DFT results

RbNbMoO6 [P2] by r2SCAN meta-GGA => computed minimum vertical gap between the valence and conduction bands 2.51 eV